Calculations on Cr3MnTe4 in P2/m with DFT-PBEsol yield a total magnetic moment per atom of 1.80 μB/atom. Calculations on wurtzite ZnTe in P63mc (-1.5% biaxial strain in the (0001) plane) with DFT (LDA) (remark: doubtful: it includes the strain energy of another functional's geometry) yield a strain energy of -2.614 meV atom⁻¹.